Calculated properties

tetragonal O3SrTi (space group I4/mcm, No. 140), cobalt dopant on a titanium site, charge +1, spin 1, about C1 symmetry, nucleus: Co with 6 O at 1.75 to 1.99 Å, part of the defect and with the most spin
functional: HSE06
remark: transition-metal guests' couplings missed their lab check; a lower, rearranged state exists; some of the distortion may be the host's own; the orbital term is left out, and may be large
⁵⁹Co Fermi contact coupling constant: -87.5 MHz
b(⁵⁹Co) (defined by A∥ = a + 2b): 66.9 MHz